First-principles data

Task: estimate the HISS result for Sb on N's site in beta-Si3N4 (P63/m) (on the N site with 3 Si neighbours at a mean 1.74 Å, net spin 1 μB at charge +1 and 0 μB at charge 0) (remark: it has rearranged away from the named sites; one charge is never the lowest (negative U); such barriers missed their lab check, and real ones can be far lower).
Answer: Marcus capture barrier (electron capture at charge +1) 1.83 eV and Marcus capture barrier (hole capture at charge 0) 0.15 eV

Q: What does r²SCAN give for the complex formed by the C interstitial and S on a lattice site in Si-I (total spin moment of 1 μB in the +1 charge state and 0 μB in the 0 charge state) (remark: the same atoms are lower as another defect; one charge would lose its carrier to a band; such barriers missed their lab check, and real ones can be far lower)?
A: The Marcus capture barrier (electron capture at charge +1) is 1.58 eV, the classical capture barrier from the configuration-coordinate curves (hole capture at charge 0) is 0.03 eV and the Marcus capture barrier (hole capture at charge 0) is 0.03 eV.